According to r2SCAN with HSE06 band edges, a vacancy on the O sublattice in witherite (barium carbonate) (on the 8d position, fractional coordinates 0.08, 0.04, 0.82) has a unpaired electrons (charge +2) of 0.00, a unpaired electrons (charge +1) of 1, a unpaired electrons (charge 0) of 0.00 and a unpaired electrons (charge -1) of 1.

At the r2SCAN+U level, the (10-14) surface of BaCe(CO3)2F (space group R-3m) (ending in O over 2 O (out of CO2), half a plane of C, C (out of CO2), 2 O, F and O) shows a highest filled level of the slab below the vacuum of 5.11 eV and a tensile surface stress averaged over directions of 0.6 N/m.

At the r²SCAN level, a configurationally random alloy of Zr1.25Ti3.75Si3 (space group P6_3/mcm, hexagonal) shows a mixing energy of 37.6 meV/atom, an interaction parameter of 0.321 eV per shared site, a density of 4.79 g/cm³ and a volume above Vegard's law of 0.7 %.

At the HSE06 level, Hf-site Y complexed with Si-site Al in zircon-type hafnium silicate shows a binding energy (positive if they attract) (Al_Si(0) + Y_Hf(-1) → Al_Si–Y_Hf(-1)) of 0.12 eV and a binding energy (positive if they attract) (Al_Si(-1) + Y_Hf(-1) → Al_Si–Y_Hf(-2)) of -0.46 eV.